Calculated properties

* LiTiI4 [P2/m]: r2SCAN+U+rVV10 volume 33.0 Å^3/atom